{"formula": "CsCd13", "sg": "Fm-3c", "xc": "r²SCAN", "mean Bader basin volume (Cs) [Å³]": 35.2, "mean Bader basin volume (Cd) [Å³]": 23.3}
{"formula": "BaInPbH", "sg": "P3m1", "xc": "r2SCAN+rVV10", "mean Bader basin volume (Ba) [Å³]": 29.1, "mean Bader basin volume (In) [Å³]": 27.4, "mean Bader basin volume (Pb) [Å³]": 41.0, "mean Bader basin volume (H) [Å³]": 10.6}
{"formula": "RaBe2Si2O7", "sg": "Pmn21", "xc": "r²SCAN", "mean Bader basin volume (Ra) [Å³]": 26.6, "mean Bader basin volume (Be) [Å³]": 1.4, "mean Bader basin volume (Si) [Å³]": 2.8, "mean Bader basin volume (O) [Å³]": 14.7}
{"formula": "Sc4ZrRh", "sg": "C2/m", "xc": "r²SCAN", "mean Bader basin volume (Sc) [Å³]": 15.0, "mean Bader basin volume (Zr) [Å³]": 37.9, "mean Bader basin volume (Rh) [Å³]": 32.3}
{"formula": "ScTiCu4ZnGa", "sg": "P4/mmm", "xc": "r²SCAN", "mean Bader basin volume (Sc) [Å³]": 10.3, "mean Bader basin volume (Ti) [Å³]": 10.2, "mean Bader basin volume (Cu) [Å³]": 15.0, "mean Bader basin volume (Zn) [Å³]": 14.8, "mean Bader basin volume (Ga) [Å³]": 14.7}
{"formula": "Ba4Zn3In", "sg": "I4/mmm", "xc": "r²SCAN", "mean Bader basin volume (Ba) [Å³]": 31.5, "mean Bader basin volume (Zn) [Å³]": 37.0, "mean Bader basin volume (In) [Å³]": 45.6}
{"formula": "LuCuS2", "sg": "P3m1", "xc": "r²SCAN", "mean Bader basin volume (Lu) [Å³]": 13.4, "mean Bader basin volume (Cu) [Å³]": 13.6, "mean Bader basin volume (S) [Å³]": 25.2}
{"formula": "K4In2Si8O21", "sg": "P2_1/c", "xc": "r²SCAN", "mean Bader basin volume (K) [Å³]": 20.4, "mean Bader basin volume (In) [Å³]": 13.0, "mean Bader basin volume (Si) [Å³]": 2.8, "mean Bader basin volume (O) [Å³]": 17.9}
{"formula": "Ni3P2Se8", "sg": "P-3m1", "xc": "r2SCAN+rVV10", "mean Bader basin volume (Ni) [Å³]": 12.7, "mean Bader basin volume (P) [Å³]": 16.2, "mean Bader basin volume (Se) [Å³]": 28.8}
{"formula": "AgCu2SiSe4", "sg": "I-42m", "xc": "r²SCAN", "mean Bader basin volume (Ag) [Å³]": 22.1, "mean Bader basin volume (Cu) [Å³]": 14.9, "mean Bader basin volume (Si) [Å³]": 9.3, "mean Bader basin volume (Se) [Å³]": 28.5}
{"formula": "VCo6Al5", "sg": "Cmmm", "xc": "r²SCAN", "mean Bader basin volume (V) [Å³]": 9.3, "mean Bader basin volume (Co) [Å³]": 17.2, "mean Bader basin volume (Al) [Å³]": 5.2}
{"formula": "NiPdPtSn", "sg": "P4/nmm", "xc": "r²SCAN", "mean Bader basin volume (Ni) [Å³]": 11.2, "mean Bader basin volume (Pd) [Å³]": 15.7, "mean Bader basin volume (Pt) [Å³]": 18.4, "mean Bader basin volume (Sn) [Å³]": 14.9}
{"formula": "TaWB2", "sg": "Pmc2_1", "xc": "r²SCAN", "mean Bader basin volume (Ta) [Å³]": 11.8, "mean Bader basin volume (W) [Å³]": 13.8, "mean Bader basin volume (B) [Å³]": 8.7}
{"formula": "Nb5Rh4Pt", "sg": "P4/mmm", "xc": "r²SCAN", "mean Bader basin volume (Nb) [Å³]": 13.5, "mean Bader basin volume (Rh) [Å³]": 17.6, "mean Bader basin volume (Pt) [Å³]": 19.4}
{"formula": "ordered Ta0.5Nb0.5C", "sg": "R-3m", "xc": "r²SCAN", "mean Bader basin volume (Ta) [Å³]": 10.6, "mean Bader basin volume (Nb) [Å³]": 10.9, "mean Bader basin volume (C) [Å³]": 11.6}
{"formula": "La2Pt3Ga6", "sg": "P-62m", "xc": "r²SCAN", "mean Bader basin volume (La) [Å³]": 21.5, "mean Bader basin volume (Pt) [Å³]": 25.7, "mean Bader basin volume (Ga) [Å³]": 16.8}